Computed values

At the the study of a defect in HSE06 (with r2SCAN+rVV10's lattice and size correction) level, Na-site Ca (CaNa) in orthorhombic AuNa2CsS2 [Pnnm] shows a HSE06 defect acceptor level above the VBM of 2.81 eV, a HSE06 ionization energy of the deepest defect level, measured from the nearer band edge of 0.48 eV and a HSE06 dopant donor ionization energy E_C − E_D of 0.48 eV. According to the study of a defect in HSE06 (with r2SCAN's lattice and size correction), vanadium-site Si (Si_V) in zircon-type VDyO4 (remark: 4f levels left out) has a HSE06 defect acceptor level above the VBM of 0.94 eV and a HSE06 ionization energy of the deepest defect level, measured from the nearer band edge of 0.94 eV. According to a hydrogen-like model (on r2SCAN+rVV10's band mass), Bi-site Pb (PbBi) in rhombohedral Bi4Te3S3 [R3m] (remark: a hydrogen-like estimate) has a HSE06 defect acceptor level above the VBM of 0.01 eV and a HSE06 ionization energy of the deepest defect level, measured from the nearer band edge of 0.01 eV. According to the study of a defect in HSE06 (with r2SCAN+rVV10's lattice and size correction), W-site S (SW) in 2H-WSe2 [P6_3/mmc] has a HSE06 defect acceptor level above the VBM of 0.93 eV and a HSE06 ionization energy of the deepest defect level, measured from the nearer band edge of 0.59 eV. At the the study of a defect in HSE06 (with r2SCAN+rVV10's lattice and size correction) level, Cl on S's site in β-GeS2 [P21/c] shows a HSE06 defect acceptor level above the VBM of 2.12 eV, a HSE06 ionization energy of the deepest defect level, measured from the nearer band edge of 1.43 eV and a HSE06 dopant donor ionization energy E_C − E_D of 1.43 eV. According to the study of a defect in HSE06 (with r2SCAN's lattice and size correction), F on O's site in Bi2O2(SO4) [C2/c] has a HSE06 defect acceptor level above the VBM of 2.24 eV, a HSE06 ionization energy of the deepest defect level, measured from the nearer band edge of 1.82 eV and a HSE06 dopant donor ionization energy E_C − E_D of 1.82 eV. According to a hydrogen-like model (on r2SCAN+rVV10's band mass), Sb-site Na (NaSb) in monoclinic YSb3Se6 [P2_1/m] (remark: a hydrogen-like estimate) has a HSE06 defect acceptor level above the VBM of 0.01 eV and a HSE06 ionization energy of the deepest defect level, measured from the nearer band edge of 0.05 eV. According to the study of a defect in HSE06 (with r2SCAN+rVV10's lattice and size correction), Te-site Sb (SbTe) in monoclinic XeTe2O2F10 [P2_1/c] has a HSE06 defect acceptor level above the VBM of 1.68 eV and a HSE06 ionization energy of the deepest defect level, measured from the nearer band edge of 1.68 eV. According to the study of a defect in HSE06 (with r2SCAN+rVV10's lattice and size correction), O in an interstitial position (O_i) in rhombohedral BiSbTe3 [R3m] has a HSE06 defect acceptor level above the VBM of 0.20 eV and a HSE06 ionization energy of the deepest defect level, measured from the nearer band edge of 0.20 eV. At the the study of a defect in HSE06 (with r2SCAN+rVV10's lattice and size correction) level, Cd-site In (InCd) in triclinic CdC2O2N2H6I2 [P-1] shows a HSE06 defect acceptor level above the VBM of 2.28 eV, a HSE06 ionization energy of the deepest defect level, measured from the nearer band edge of 1.87 eV and a HSE06 dopant donor ionization energy E_C − E_D of 1.87 eV. According to the study of a defect in HSE06 (with r2SCAN's lattice and size correction), Zr-site Nb (NbZr) in triclinic Zr7O11N2 [P1] has a HSE06 defect acceptor level above the VBM of 3.81 eV, a HSE06 ionization energy of the deepest defect level, measured from the nearer band edge of 1.32 eV and a HSE06 dopant donor ionization energy E_C − E_D of 1.32 eV. At the the study of a defect in HSE06 (with r2SCAN+rVV10's lattice and size correction) level, Pd on In's site in beta-InSe [P63/mmc] shows a HSE06 defect acceptor level above the VBM of 0.50 eV and a HSE06 ionization energy of the deepest defect level, measured from the nearer band edge of 0.50 eV. According to the study of a defect in HSE06 (with r2SCAN's lattice and size correction), interstitial H in TmCuW2O8 [P2/c] (remark: 4f levels left out) has a HSE06 defect acceptor level above the VBM of 1.58 eV, a HSE06 ionization energy of the deepest defect level, measured from the nearer band edge of 0.77 eV, an interstitial H donor level below the CBM (HSE06) of 0.77 eV and a H⁺ interstitial formation energy at the valence band edge with respect to gas-phase H2 (HSE06 hybrid functional) of 0.19 eV. At the the study of a defect in HSE06 (with r2SCAN+rVV10's lattice and size correction) level, O in an interstitial position (O_i) in monoclinic Ga2Cu2Te3S [C2] shows a HSE06 defect acceptor level above the VBM of 1.04 eV and a HSE06 ionization energy of the deepest defect level, measured from the nearer band edge of 0.52 eV. According to a hydrogen-like model (on r2SCAN's band mass), Cu in an interstitial position (Cu_i) in skutterudite CoAs3 [Im-3] (remark: a hydrogen-like estimate) has a HSE06 defect acceptor level above the VBM of 0.00 eV and a HSE06 ionization energy of the deepest defect level, measured from the nearer band edge of 0.00 eV. At the the study of a defect in HSE06 (with r2SCAN+rVV10's lattice and size correction) level, Ge-site vanadium in tetragonal ZnAg2GeTe4 [I-4] shows a HSE06 defect acceptor level above the VBM of 0.04 eV and a HSE06 ionization energy of the deepest defect level, measured from the nearer band edge of 0.04 eV. At the the study of a defect in HSE06 (with r2SCAN's lattice and size correction) level, O in an interstitial position (O_i) in wurtz-stannite CdCu2SiSe4 shows a HSE06 defect acceptor level above the VBM of 1.24 eV and a HSE06 ionization energy of the deepest defect level, measured from the nearer band edge of 0.37 eV. At the the study of a defect in HSE06 (with r2SCAN+rVV10's lattice and size correction) level, Sr-site La (LaSr) in trigonal Sr2SeBr2 [P-3m1] shows a HSE06 defect acceptor level above the VBM of 4.31 eV, a HSE06 ionization energy of the deepest defect level, measured from the nearer band edge of 0.60 eV and a HSE06 dopant donor ionization energy E_C − E_D of 0.60 eV. According to the study of a defect in HSE06 (with r2SCAN+rVV10's lattice and size correction), O on N's site in Na2CN2 [C2/m] has a HSE06 defect acceptor level above the VBM of 3.68 eV, a HSE06 ionization energy of the deepest defect level, measured from the nearer band edge of 1.62 eV and a HSE06 dopant donor ionization energy E_C − E_D of 1.62 eV. At the the study of a defect in HSE06 (with r2SCAN+rVV10's lattice and size correction) level, Mo-site Fe (FeMo) in hexagonal MoS2 [P6_3/mmc] shows a HSE06 defect acceptor level above the VBM of 0.64 eV and a HSE06 ionization energy of the deepest defect level, measured from the nearer band edge of 0.64 eV. According to the study of a defect in HSE06 (with r2SCAN+rVV10's lattice and size correction), C on Te's site in ScSb3Te6 [R-3m] has a HSE06 defect acceptor level above the VBM of 0.35 eV and a HSE06 ionization energy of the deepest defect level, measured from the nearer band edge of 0.35 eV. At the the study of a defect in HSE06 (with r2SCAN's lattice and size correction) level, O-site F (FO) in monoclinic HfSrGeO5 [C2/c] shows a HSE06 defect acceptor level above the VBM of 3.96 eV, a HSE06 ionization energy of the deepest defect level, measured from the nearer band edge of 1.54 eV and a HSE06 dopant donor ionization energy E_C − E_D of 1.54 eV. At the the study of a defect in HSE06 (with r2SCAN's lattice and size correction) level, interstitial H in β-Al2TiO5 [Cmcm] shows a HSE06 defect acceptor level above the VBM of 4.65 eV, a HSE06 ionization energy of the deepest defect level, measured from the nearer band edge of 1.26 eV, an interstitial H donor level below the CBM (HSE06) of 1.26 eV and a H⁺ interstitial formation energy at the valence band edge with respect to gas-phase H2 (HSE06 hybrid functional) of -2.16 eV. According to the study of a defect in HSE06 (with r2SCAN's lattice and size correction), Se-site As (AsSe) in monoclinic Al2Cu2Se3S [C2] has a HSE06 defect acceptor level above the VBM of 0.83 eV and a HSE06 ionization energy of the deepest defect level, measured from the nearer band edge of 0.83 eV. At the the study of a defect in HSE06 (with r2SCAN+rVV10's lattice and size correction) level, H in an interstitial position (H_i) in rhombohedral HfNCl [R-3m] shows a HSE06 defect acceptor level above the VBM of 2.22 eV, a HSE06 ionization energy of the deepest defect level, measured from the nearer band edge of 0.99 eV, an interstitial H donor level below the CBM (HSE06) of 0.99 eV and a H⁺ interstitial formation energy at the valence band edge with respect to gas-phase H2 (HSE06 hybrid functional) of -0.33 eV. According to a hydrogen-like model (on r2SCAN+rVV10's band mass), Se-site N (NSe) in rhombohedral InHgAsSe [R3m] (remark: a hydrogen-like estimate) has a HSE06 defect acceptor level above the VBM of 0.02 eV and a HSE06 ionization energy of the deepest defect level, measured from the nearer band edge of 0.02 eV. According to the study of a defect in HSE06 (with r2SCAN+rVV10's lattice and size correction), O-site F (FO) in arsenolite (As4O6) [Fd-3m] has a HSE06 defect acceptor level above the VBM of 3.13 eV, a HSE06 ionization energy of the deepest defect level, measured from the nearer band edge of 2.30 eV and a HSE06 dopant donor ionization energy E_C − E_D of 2.30 eV. At the the study of a defect in HSE06 (in r2SCAN's lattice) level, La-site Zr (ZrLa) in cuspidine-type Ga2La4O9 shows a HSE06 defect acceptor level above the VBM of 4.54 eV, a HSE06 ionization energy of the deepest defect level, measured from the nearer band edge of 0.84 eV and a HSE06 dopant donor ionization energy E_C − E_D of 0.84 eV. According to the study of a defect in HSE06 (with r2SCAN's lattice and size correction), O-site F (FO) in trigonal Ta2BaO6 [P-31m] has a HSE06 defect acceptor level above the VBM of 4.84 eV, a HSE06 ionization energy of the deepest defect level, measured from the nearer band edge of 1.13 eV and a HSE06 dopant donor ionization energy E_C − E_D of 1.13 eV. According to the study of a defect in HSE06 (with r2SCAN's lattice and size correction), O-site F (FO) in hexagonal Al2SrO4 [P6_3] has a HSE06 defect acceptor level above the VBM of 4.92 eV, a HSE06 ionization energy of the deepest defect level, measured from the nearer band edge of 0.92 eV and a HSE06 dopant donor ionization energy E_C − E_D of 0.92 eV. According to the study of a defect in HSE06 (with r2SCAN's lattice and size correction), O-site F (FO) in monoclinic Bi2W3O16Te2 [C2/c] has a HSE06 defect acceptor level above the VBM of 3.32 eV, a HSE06 ionization energy of the deepest defect level, measured from the nearer band edge of 1.01 eV and a HSE06 dopant donor ionization energy E_C − E_D of 1.01 eV. At the the study of a defect in HSE06 (with r2SCAN+rVV10's lattice and size correction) level, Co on Ge's site in Ge8Se7S [P-1] shows a HSE06 defect acceptor level above the VBM of 0.95 eV and a HSE06 ionization energy of the deepest defect level, measured from the nearer band edge of 0.48 eV.